Computed values

Compound, Space group, Theory, Calculated band gap minus the self-trapped hole level depth [eV]
TcLiO2F4, No. 113, "derived from HSE06, and from the study of self-trapping (r2SCAN+rVV10, with the carrier's self-interaction removed)", 1.24